compound, symmetry, functional, remark, highest zone-center phonon [cm-1]
MnCo3, P4/mmm, PET-OMat-S (machine-learned potential), without LO-TO splitting, 260
AgCuAl, C2/m, EAM (force field), doubtful: it relaxed to a cell whose proportions differ from the given one's by over 8%; without LO-TO splitting, 300
CoCu2, Fm-3m, MEAM (force field), without LO-TO splitting, 275
ScInN2, P3m1, PBE, without LO-TO splitting, 549